formula  symmetry  system  method  remark  result
1T-SnSe2  -  vanadium at the Sn position, 25% V  rev-vdW-DF2  doubtful: the moment doesn't fit the electron count, so bands are partly filled on this k-mesh  net spin magnetisation per cell 0.861 μB; maximum site-projected spin moment 0.812 μB
InAgSe2  R-3m, No. 166  Ni at the Ag position (Ni_Ag), 1 in 7  PBEsol+SOC  doubtful: the moment doesn't fit the electron count, so bands are partly filled on this k-mesh  net spin magnetisation per cell 1.916 μB; maximum site-projected spin moment 1.090 μB; maximum absolute site-resolved orbital moment m_orb 0.128 μB
RuBiF6  R-3, No. 148  Sn at the Ru position (Sn_Ru), 1 in 4  r2SCAN meta-GGA  -  net spin magnetisation per cell 2 μB; maximum site-projected spin moment 0.490 μB
hexagonal GeSb4Te7  P-3m1, No. 164  Re at the Sb position (Re_Sb) (site 1 of 2), 1 in 12  r2SCAN meta-GGA  doubtful  net spin magnetisation per cell 0.444 μB; maximum site-projected spin moment 0.224 μB
Ni4Co5  I4/mmm, No. 139  -  r2SCAN meta-GGA  -  net spin magnetisation per cell 36.03 μB; maximum site-projected spin moment 1.968 μB
BaZrAs2O8  C2/m  Ge substituting for As, 1 in 8  r2SCAN meta-GGA  -  net spin magnetisation per cell 1 μB; maximum site-projected spin moment 0.740 μB
NiSrK2N6O12  Fm-3, No. 202  neutral missing K atom (v_K), 44-atom cell  TASK  -  net spin magnetisation per cell 3 μB; maximum site-projected spin moment 1.174 μB
ordered Mg0.625Zn0.375O  P2/m, No. 10  Li at the Mg position (Li_Mg) (site 2 of 3), 1 in 10  DFT-LDA  doubtful  net spin magnetisation per cell 0.453 μB; maximum site-projected spin moment 0.058 μB
3C-SiC  F-43m  V substituting for Si, 6.25% V  DFT (PBEsol)  doubtful: the moment doesn't fit the electron count, so bands are partly filled on this k-mesh  net spin magnetisation per cell 0.781 μB; maximum site-projected spin moment 0.582 μB
ordered K0.5Na0.5MgP  P4mm, No. 99  Te at the P position (Te_P) (site 2 of 2), 1 in 8  r2SCAN meta-GGA  doubtful: the moment doesn't fit the electron count, so bands are partly filled on this k-mesh  net spin magnetisation per cell 0.852 μB; maximum site-projected spin moment 0.062 μB
ScYO2  R-3m, No. 166  Bi at the Sc position (Bi_Sc), 1 in 7  vdW-DF-cx  doubtful: the moment doesn't fit the electron count, so bands are partly filled on this k-mesh  net spin magnetisation per cell 0.945 μB; maximum site-projected spin moment 0.079 μB
Al4CuCo  P3m1, No. 156  neutral Cu on the Al site (Cu_Al) (next to 6 Al, 3 Co and 3 Cu), 24-atom cell  HSE12  doubtful  net spin magnetisation per cell 6.951 μB
Cs2Te3  Immm, No. 71  Sb at the Te position (Sb_Te) (4-fold site), 1 in 21  r2SCAN meta-GGA  -  net spin magnetisation per cell 1 μB; maximum site-projected spin moment 0.372 μB
CaMnP2O7  P-1  F substituting for O (site 7 of 7), 1 in 28  DFT-LDA  -  net spin magnetisation per cell 19 μB; maximum site-projected spin moment 4.798 μB
triclinic double perovskite MoMgSr2O6  -  As at the O position (As_O) (site 1 of 3), 1 in 18  DFT (PBEsol)  doubtful  net spin magnetisation per cell 0.500 μB; maximum site-projected spin moment 0.198 μB
Ni3PtO6  R3, No. 146  Pd at the Ni position (Pd_Ni) (site 3 of 3), 1 in 12  DFT (PBEsol)  -  net spin magnetisation per cell 0.000 μB; maximum site-projected spin moment 1.318 μB
orthorhombic GeS  Pnma  W substituting for Ge, 1 in 16  rVV10  doubtful: the moment doesn't fit the electron count, so bands are partly filled on this k-mesh  net spin magnetisation per cell 2.667 μB; maximum site-projected spin moment 1.524 μB
ordered RbCl0.75Br0.25  I4/mmm, No. 139  S at the Cl position (S_Cl) (site 1 of 2), 1 in 15  r2SCAN meta-GGA  -  net spin magnetisation per cell 1 μB; maximum site-projected spin moment 0.864 μB
HgZn7SeTe7  Pm  Bi substituting for Te (site 3 of 7), 1 in 14  r2SCAN meta-GGA  doubtful  net spin magnetisation per cell 0.333 μB; maximum site-projected spin moment 0.070 μB
ordered AlP0.8As0.2  Cm, No. 8  neutral missing Al atom (v_Al) (site 1 of 5), 50-atom cell  DFT (PBEsol)  doubtful: the moment doesn't fit the electron count, so bands are partly filled on this k-mesh  net spin magnetisation per cell 0.507 μB; maximum site-projected spin moment 0.127 μB
MgO2  Pa-3, No. 205  Nb at the Mg position (Nb_Mg), 1 in 8  SCAN+rVV10  -  net spin magnetisation per cell 3 μB; maximum site-projected spin moment 0.675 μB
IrNaK2H6  Fm-3m, No. 225  Ti at the Ir position (Ti_Ir), 1 in 4  MS2  -  net spin magnetisation per cell 1 μB; maximum site-projected spin moment 0.841 μB
Bi2SrO6  P-31m, No. 162  Ge at the Bi position (Ge_Bi), 1 in 6  TM  -  net spin magnetisation per cell 0.999 μB; maximum site-projected spin moment 0.130 μB
CuCaF5  C2/c, No. 15  Y at the Ca position (Y_Ca), 1 in 4  r2SCAN meta-GGA  not the ground state  net spin magnetisation per cell 7 μB; maximum site-projected spin moment 1.186 μB
Sn4GeSSe9  P1  neutral S interstitial, 30-atom cell  PBE0  doubtful: the moment doesn't fit the electron count, so bands are partly filled on this k-mesh  net spin magnetisation per cell 1 μB; maximum site-projected spin moment 0.145 μB
InAl5N6  P3m1  C substituting for N (site 2 of 6), 5.56% C  DFT (PBEsol)  doubtful: the moment doesn't fit the electron count, so bands are partly filled on this k-mesh  net spin magnetisation per cell 0.576 μB; maximum site-projected spin moment 0.168 μB
Cs3SbTe3  R3m  Zn substituting for Sb, 1 in 4  r²SCAN+rVV10  -  net spin magnetisation per cell 1 μB; maximum site-projected spin moment 0.109 μB
Mg2SiO4  P-3m1, No. 164  Na at the Mg position (Na_Mg) (site 1 of 2), 1 in 12  vdW-DF-cx  -  net spin magnetisation per cell 0.993 μB; maximum site-projected spin moment 0.069 μB
HgCu2SiS4  Pmn21, No. 31  Mo at the Hg position (Mo_Hg), 1 in 4  DFT (PBEsol)  -  net spin magnetisation per cell 1.926 μB; maximum site-projected spin moment 1.076 μB
ZnLaF5  C2/c, No. 15  neutral Cu at an interstitial site (Cu_i), 28-atom cell  DFT (PBEsol)  -  net spin magnetisation per cell 1 μB; maximum site-projected spin moment 0.245 μB
natisite-type TiNa2GeO5  -  Sb at the Ge position (Sb_Ge), 1 in 4  r2SCAN meta-GGA  -  net spin magnetisation per cell 1 μB; maximum site-projected spin moment 0.127 μB
CuFeSb  R3m  Co substituting for Cu (8-fold site), 1 in 8  HSE06 hybrid DFT  doubtful  net spin magnetisation per cell 24.85 μB